Calculated properties

| Crystal | System | Functional | Remark | Activation barrier (from the adsorbed state) [eV] |
|---|---|---|---|---|
| hydroxylated α-quartz SiO2(0001) surface with a geminal silanol density of 9.7 OH/nm² | etch step (*O)2Si(OH)2 + HF(g) + HF(g) → (*O)2SiF(OH) + HF(g) + H2O(g) (HF replacing OH, with a second HF as the proton's relay), 1.44 nm^2 surface supercell | rev-vdW-DF2//r2SCAN+rVV10 | r2SCAN+rVV10 missed its lab check on barriers | 0.86 |